DFT results

Sc3As2Te (space group P63/mmc, no. 194), neutral V_As defect, 48-atom cell, chemical potentials of the pure elements | LDA (remark: doubtful: it includes the strain energy of another functional's geometry) | defect formation energy 4.33 eV
SnLaMg (space group P63/mmc, no. 194), neutral Mg_Sn defect, periodic cell with 36 atoms | r²SCAN+D3(BJ) | density of states within about 0.4 eV of the Fermi level 0.514 states/eV per atom